crystal	system	method	remark	longest intra-adsorbate Ir-C bond length [Å]	longest intra-adsorbate C-O bond length [Å]
IrCl(CO)3 adsorbed on Ir(111) precovered with 7.8 Si per nm²	1.03 nm² cell	rev-vdW-DF2	a bond is so stretched that an adsorbate may be little more than its pieces; it may split as it lands	2.15	1.33